{"compound": "hexagonal molybdenum platinum selenide MoPtSe4", "space_group": "P-6m2", "method": "rev-vdW-DF2", "DOS within ~0.2 eV of EF [states/eV per atom]": 0.559}
{"compound": "monoclinic ordered Ga0.875Al0.125N", "space_group": "Cm", "method": "r2SCAN", "cell volume per atom [Å³ per atom]": 11}